Within mBJ, Ga₂Al₃InSe₅S (space group Cm) is found to have a hole conductivity effective mass (directional harmonic mean) of 0.540 m_e. Within GGA-PBEsol, Al2InSi3C3N3 (space group P31m) (remark: doubtful) is found to have a hole conductivity effective mass (directional harmonic mean) of 0.750 m_e. SbSeCl (space group R-3m) was studied in r2SCAN+D3(BJ), where its hole conductivity effective mass (directional harmonic mean) equals 0.750 m_e. Cu4SiGeSe6 (space group Cm) was studied in vdW-DF-cx (remark: doubtful: the gap is so narrow that the bands may be inverted), where its hole conductivity effective mass (directional harmonic mean) equals 0.720 m_e. Within BLYP, ordered BaZn₀.₂₅Cd₀.₇₅OS (space group Cm) (remark: doubtful) is found to have a hole conductivity effective mass (directional harmonic mean) of 2.950 m_e. Within rVV10, an atomically thin sheet of Pt₂HfS₂Se₄ (space group C2/m) (2L) is found to have a hole conductivity effective mass (directional harmonic mean) of 1.334 m_e. rocksalt magnesium selenide (space group Fm-3m) was studied in HSE12, where its hole conductivity effective mass (directional harmonic mean) equals 0.369 m_e, its Hill-averaged shear modulus GH equals 46.14 GPa, its VRH-averaged elastic modulus E equals 112.7 GPa, its second-order elastic constant C11 equals 126.5 GPa, its second-order elastic constant C12 equals 37.61 GPa and its second-order elastic constant C44 equals 47.28 GPa. ZnPbTe₂ (space group P3m1) was studied in r2SCAN+D3(BJ), where its hole conductivity effective mass (directional harmonic mean) equals 0.233 m_e. RbNaZnS2 (space group C2/c) was studied in r²SCAN, where its hole conductivity effective mass (directional harmonic mean) equals 0.993 m_e. Within GGA-PBEsol, IrAsTe (space group Pca2₁) is found to have a hole conductivity effective mass (directional harmonic mean) of 0.336 m_e, a Hill-averaged shear modulus GH of 96.50 GPa, a VRH-averaged elastic modulus E of 240.2 GPa, a ν_VRH of 0.244 and a polycrystalline longitudinal sound velocity of 5.054 km/s. Within GGA-PBEsol, La₃SiC₂O₉F₃ (space group Amm2) (remark: doubtful) is found to have a hole conductivity effective mass (directional harmonic mean) of 2.712 m_e. Within SOGGA, Sn₃PbSeS₃ (space group Cm) is found to have a hole conductivity effective mass (directional harmonic mean) of 0.160 m_e. Within GGA-PBEsol, perovskite YGaO3 (space group Pnma) is found to have a hole conductivity effective mass (directional harmonic mean) of 1.140 m_e, a Hill-averaged shear modulus GH of 87.51 GPa, a VRH-averaged elastic modulus E of 228.0 GPa, a ν_VRH of 0.303 and a polycrystalline longitudinal sound velocity of 7.018 km/s. Within HSE, V₂Ca₂SrO₈ (space group C2/m) (remark: doubtful: two programs disagree under PBEsol) is found to have a hole conductivity effective mass (directional harmonic mean) of 2.538 m_e. Within r²SCAN, Bi₃SbO₂S₄ (space group Cm) is found to have a hole conductivity effective mass (directional harmonic mean) of 0.626 m_e, a median energy of optical transitions of 4.030 eV and a mixing energy relative to Bi₂OS₂ and Sb₂OS₂ in the Cmc21 structure of -9.62 meV atom⁻¹. SnCuSbSe₃ (space group P2₁/m) was studied in SCAN+rVV10, where its hole conductivity effective mass (directional harmonic mean) equals 0.241 m_e. ordered OsSi₀.₅Ge₀.₅ (space group P2₁) was studied in LDA (remark: doubtful), where its hole conductivity effective mass (directional harmonic mean) equals 0.887 m_e. Within GGA-PBEsol, ordered Ba₁.₅Sr₀.₅SnO₄ (space group Cm) (remark: doubtful) is found to have a hole conductivity effective mass (directional harmonic mean) of 2.100 m_e. Within r2SCAN+D3(BJ), an atomically thin sheet of InSb₃S₂Te₄ (space group P1) (1-layer slab) is found to have a hole conductivity effective mass (directional harmonic mean) of 0.343 m_e. ZrSnS4 (space group Pmc21) was studied in r2SCAN+D3(BJ), where its hole conductivity effective mass (directional harmonic mean) equals 0.796 m_e. H3CdSI3 (space group P1) was studied in HISS (remark: doubtful), where its hole conductivity effective mass (directional harmonic mean) equals 0.888 m_e. ordered Na₀.₂₅Li₀.₇₅HSe (space group P2) was studied in GGA-PBEsol, where its hole conductivity effective mass (directional harmonic mean) equals 0.889 m_e, its Hill-averaged shear modulus GH equals 5.68 GPa, its VRH-averaged elastic modulus E equals 15.27 GPa, its max. Γ phonon freq. (computed cell) equals 2264 cm^-1, its ν_VRH equals 0.344 and its polycrystalline longitudinal sound velocity equals 3.009 km/s. Within r2SCAN+rVV10, ordered Sn₀.₆₂₅Ge₀.₃₇₅O (space group Pmm2) is found to have a hole conductivity effective mass (directional harmonic mean) of 1.208 m_e. Within SOGGA, Co4P4TeSe3 (space group Pc) is found to have a hole conductivity effective mass (directional harmonic mean) of 0.500 m_e and a mixing energy relative to CoPSe and CoPTe in the Pbca structure of 20.75 meV atom⁻¹. Within TASK, SnAt₂ (space group P6₃mc) is found to have a hole conductivity effective mass (directional harmonic mean) of 0.516 m_e. Within GGA-PBEsol, ordered BiSb₃Te₄.₅S₁.₅ (space group Pm) is found to have a hole conductivity effective mass (directional harmonic mean) of 0.330 m_e. LiCs₂Sb (space group Cmcm) was studied in r²SCAN (remark: doubtful), where its hole conductivity effective mass (directional harmonic mean) equals 1.803 m_e. ordered Mg₀.₂₅Cd₀.₇₅S₀.₂₅Se₀.₇₅ (space group Cm) was studied in TASK, where its hole conductivity effective mass (directional harmonic mean) equals 0.497 m_e. Within BEEF-vdW, LuH₂Br (space group R-3m) is found to have a hole conductivity effective mass (directional harmonic mean) of 0.294 m_e, a Hill-averaged shear modulus GH of 15.52 GPa, a VRH-averaged elastic modulus E of 38.91 GPa, a second-order elastic constant C11 of 116.0 GPa and a second-order elastic constant C12 of 33.62 GPa. An atomically thin sheet of HfS₂ (hafnium disulfide) (space group R-3m) (2L) was studied in LDA, where its hole conductivity effective mass (directional harmonic mean) equals 0.238 m_e. ordered Mg₀.₅Hg₀.₅S (space group Pmn2₁) was studied in mBEEF (remark: doubtful), where its hole conductivity effective mass (directional harmonic mean) equals 0.700 m_e. GaCs₆BAs₄ (space group C2) was studied in GGA-PBEsol (remark: doubtful), where its hole conductivity effective mass (directional harmonic mean) equals 2.114 m_e.